Computed values

GdTm(PO4)2 (space group I-4m2)
functional: r2SCAN
net magnetic moment excluding Tm 4f moments: 7 μB per formula unit
magnetization excluding the Tm 4f moments: 0.57 T

orthorhombic Tm₂YbS₄ (space group Pnma, No. 62)
functional: r2SCAN
net magnetic moment excluding Tm 4f moments: 0.06 μB per formula unit
magnetization excluding the Tm 4f moments: 0.004 T
Fermi-level spin polarization in percent (Tm 4f moments excluded): -81